Computed values

CsS3W (20-1) surface (C2/m, #12); r2SCAN+rVV10; surface energy 0.17 J/m²
GaAl3N4 (Pmn21), interstitial Cl; the study of a defect (r2SCAN, against HSE06's band edges); defect's formation energy in mid-gap, under the growth that favours it 8.29 eV; mid-gap cost of interstitial Cl from its element 6.60 eV
NbMnCo2 (P4/mmm); DFT-r2SCAN; mean energy of a set of vacancies 2.22 eV
VO2F·H2O (Pc, #7), scheme: MBD-FI, parts: layers; HSE06+MBD-FI (on r2SCAN+rVV10's structures); exfoliation energy in HSE06+MBD-FI 42.7 meV/Å²
HfO3Zn (R-3, #148); G0W0 from r2SCAN (with r2SCAN's spin-orbit coupling added); calculated least direct gap by G0W0 with spin-orbit coupling 6.39 eV; calculated excess of the least direct gap over the band gap by G0W0 with spin-orbit coupling 0.24 eV
AsLuO4 (I41/amd, #141), ion: H, by: interstitial, directions: 3; HSE06 (on a learned potential's structures, which DFT didn't relax again where its forces were small, with any size correction from that potential's own relaxations, and in HSE06's lattice); migration barrier for interstitial H in all three directions, by HSE06 0.60 eV
As2CsGaLiRb (Pbcm, #57); HSE06+D3; calculated least direct gap 1.47 eV; calculated band gap with spin-orbit coupling 1.40 eV; density 4.81 g/cm³; energy above competing phases 0 meV/atom
Heusler Pd2ScSn (110) surface; DFT-r2SCAN; surface energy 1.21 J/m²
As4ClCs3O12Ta2 (P21/m, #11); DFT-HSE06; calculated band gap 4.51 eV
F8Ga3 (Immm, #71); DD-r2SCANH with spin-orbit coupling; excess of the least direct gap over the band gap by DD-r2SCANH 0.11 eV
B2 BeCo, spin-unpolarized; DFT-r2SCAN; energy of formation -0.17 eV per atom
PdTeZr (001) surface (P4/nmm, #129); DFT-r2SCAN; work function 4.68 eV